Simulation summary

SnAu₆Cs₁₂ (Im3̄, No. 204); r²SCAN; formation energy per atom: -0.24 eV/atom
Na₂KAsO₄ (I4̄2m, No. 121); r²SCAN; formation energy per atom: -1.89 eV/atom
In₂TeS₄ (I4/m, No. 87); r²SCAN; formation energy per atom: -0.50 eV/atom
Ti₃ZrN (Pm3̄m, No. 221); r²SCAN; formation energy per atom: -0.75 eV/atom
TaZr₁₅O₃₂ (I222, No. 23); r²SCAN; formation energy per atom: -3.65 eV/atom
magnesium hafnate (R3̄, No. 148); r²SCAN+rVV10; formation energy per atom: -3.46 eV/atom
OsScB₂ (Pnma, No. 62); r²SCAN; formation energy per atom: -0.74 eV/atom
Hg3BeSe4 (I-42m); r²SCAN+rVV10; formation energy per atom: -0.39 eV/atom
HgAg₂GeSeS₃ (Pmn2₁, No. 31); r²SCAN+rVV10; formation energy per atom: -0.26 eV/atom
InV₇ (I4/mmm, No. 139); r²SCAN; formation energy per atom: -0.01 eV/atom
Ru₃WSi₂ (P3̄m1, No. 164); r²SCAN; formation energy per atom: -0.24 eV/atom
Nb₅TiC₅ (C2/m, No. 12); r²SCAN; formation energy per atom: -0.72 eV/atom
chalcopyrite copper indium telluride; r²SCAN; formation energy per atom: -0.37 eV/atom; vs lab value: formation enthalpy = -107.1 kJ/mol, or -0.2775 eV/atom
Ta₂La₂BaN₆ (I4/mmm, No. 139); r²SCAN; formation energy per atom: -1.49 eV/atom
Bi₂MnEr₆ (P6̄2m, No. 189); r²SCAN; formation energy per atom: -0.55 eV/atom
Mg2CdWO6 (R3); HSE06; formation energy per atom: -2.22 eV/atom